Calculated properties

With MS2, we obtain for triclinic InAlGa2P2Sb2 in P1 (remark: doubtful: it includes the strain energy of another functional's geometry) a mixing enthalpy with respect to C2 InGa3P2Sb2 and C2 InAl3P2Sb2 of 0.455 meV per atom.